Computed values

* orthorhombic MnGa₂Sb₂ (manganese gallium antimonide) (space group Ibam, orthorhombic): r2SCAN+rVV10 E_f -0.13 eV per atom
* monoclinic MnCrS₂ (manganese chromium sulfide) (space group C2/m, monoclinic): DFT (r2SCAN) E_f -0.96 eV per atom
* rhombohedral GdSiTe₃ (space group R-3, rhombohedral): r2SCAN+rVV10 E_f -0.87 eV per atom
* Sr-åkermanite (MgO₇Si₂Sr₂) (space group P-42₁m, tetragonal): DFT (r2SCAN) E_f -3.25 eV per atom [observed: formation enthalpy -921.74 kcal/mol (298 K)]
* orthorhombic HfCo₂P₂ (hafnium cobalt phosphide) (space group Pnma, orthorhombic): DFT (r2SCAN) E_f -0.81 eV per atom
* CsAu (space group P63/mmc): DFT-PBE E_f -0.29 eV per atom
* orthorhombic KMgN (potassium magnesium nitride) (space group Cmce, orthorhombic): DFT (r2SCAN) E_f -0.29 eV per atom
* orthorhombic LiNiPtGe (lithium nickel platinum germanide) (space group Pmmm, orthorhombic): DFT (r2SCAN) E_f -0.46 eV per atom
* tetragonal Zr₅Nb₁₁N₄ (zirconium niobium nitride) (space group P4mm, tetragonal): DFT (r2SCAN) E_f -0.75 eV per atom
* orthorhombic VB (vanadium boride) (space group Pnma, orthorhombic): DFT-PBE E_f -0.85 eV per atom [observed: VB (Cmcm): formation enthalpy -138.49 kJ/mol (298 K)]
* monoclinic LiMnFe₄O₈ (lithium manganese iron oxide) (space group C2/m, monoclinic): PBE+U E_f -1.79 eV per atom
* monoclinic Cr₂O₅P (space group C2/c, monoclinic): r2SCAN+U E_f -2.33 eV per atom
* trigonal SrYbGa₄H₄ (strontium ytterbium gallium hydride) (space group P-3m1, trigonal): DFT (r2SCAN) E_f -0.48 eV per atom
* monoclinic BaPuF₆ (barium plutonium fluoride) (space group C2, monoclinic): DFT (r2SCAN) E_f -4.04 eV per atom
* rhombohedral Ni₃UO₆ (nickel uranium oxide) (space group R-3, rhombohedral): r2SCAN+rVV10 E_f -1.99 eV per atom
* cubic intermetallic Mn₂HfAl (space group Fm-3m, cubic): DFT (r2SCAN) E_f -0.20 eV per atom
* HB3O5 (space group Cmc21): DFT-PBE E_f -2.06 eV per atom
* cubic intermetallic Ni₃Al (space group Fm-3m, cubic): DFT (r2SCAN) E_f -0.35 eV per atom [observed: Ni3Al (α', Pm-3m): formation enthalpy -150.8 kJ/mol]
* orthorhombic Fe₂VO₄ (iron vanadium oxide) (space group Cmmm, orthorhombic): r2SCAN+U E_f -1.83 eV per atom
* monoclinic Fe₃CrO₆ (iron chromium oxide) (space group C2/m, monoclinic): r2SCAN+U E_f -1.82 eV per atom
* RbY2CuSe4 (space group Cmcm): DFT (r2SCAN) E_f -1.76 eV per atom
* monoclinic BaLu₂F₈ (barium lutetium fluoride) (space group C2/c, monoclinic): PBE0 E_f -4.16 eV per atom
* hexagonal Mn₂WO₆ (manganese tungsten oxide) (space group P6₃22, hexagonal): r2SCAN+rVV10 E_f -2.16 eV per atom
* Li7Mn7Ni6Ge7 (space group R3): DFT (r2SCAN) E_f -0.30 eV per atom